[hybrid DFT (HSE06)] ScPt2Zn [I4/mmm]: volume = 15.7 Å³ per atom
[DFT (LDA)] Sc3ZnAl2 [P4/mmm]: density of states within about 0.4 eV of the Fermi level = 0.610 states/eV per atom
[optB88-vdW] ordered HfS₀.₅Se₀.₅Te [No. 6]: energy of formation = -1.27 eV per atom
[r2SCAN+SOC] Ta2Nb2Pt [Cm] (remark: doubtful: it includes the strain energy of another functional's geometry): energy of mixing from Nb4Pt and Ta4Pt in the C2/m structure = 0.442 meV/atom
[hybrid DFT (HSE06)] Sc₂TiN₃ [No. 139]: energy of formation = -1.99 eV per atom
[DFT (LDA)] Tl₂AlH₅ [No. 123]: bulk modulus = 31 GPa
[LAK] CdHfN₂ [No. 122]: theoretical smallest direct gap = 2.839 eV
[hybrid DFT (HSE06)] Hf₄P [No. 221]: Poisson's ratio (Hill average) = 0.261, longitudinal speed of sound in a polycrystal = 4.513 km/s, transverse speed of sound in a polycrystal = 2.568 km/s, elastic Debye temperature = 300.6 K
[PET-MAD-S 1.6 (machine-learned potential)] Cd2MgS3 [P63mc]: energy of formation = -1.11 eV per atom
[rMS-RPBEl] FeMg₂ [No. 63]: density of states within about 0.2 eV of the Fermi level = 0.490 states/eV per atom, spin polarisation near the Fermi level = -35.18 %, largest spin moment on one atom = 2.649 μB
[DFT (LDA)] TaAu₅ [No. 12]: density of states within about 0.2 eV of the Fermi level = 0.442 states/eV per atom
[BEEF-vdW] ordered LiSn₀.₅Ge₀.₅Se₂ [No. 8] (remark: doubtful): hole mass (harmonic mean over directions) = 0.522 m_e